First-principles data

Formula & Space group & Case & Method & E_vac − EF [eV] \\
\hline
tetragonal BaAgInGe2 & I-4m2 & (101) face, outermost layer half a plane of Ba, subsurface In & r2SCAN & 2.9 \\
cubic Ni2AlO4 & Fd-3m & (111) face, outermost layer half a plane of Ni, subsurface Al & r2SCAN & 4.5 \\
tetragonal Mn2FeAl3 & P4/mmm & (100) face, outermost layer Mn2Fe, subsurface 3 Al & r2SCAN & 3.9 \\
rhombohedral Y2Co7 & R-3m & (10-11) face, outermost layer Y, subsurface Co & r2SCAN & 2.8 \\
Ti6AuGa & Pm-3 & (111) surface, ending in 3 Ti over Ga & r2SCAN & 3.4 \\
orthorhombic Ca7In3O2 & Cmmm & (110) face, outermost layer CaO, subsurface Ca and In & r2SCAN & 2.6 \\
orthorhombic HfCuSi & Pnma & (210) face, outermost layer Si, subsurface Hf & r2SCAN & 4.3 \\
hexagonal Zr3CoNiPdAl3 & P-6 & (11-20) face, outermost layer 2 Al, subsurface CoNiPd & r2SCAN & 4.1 \\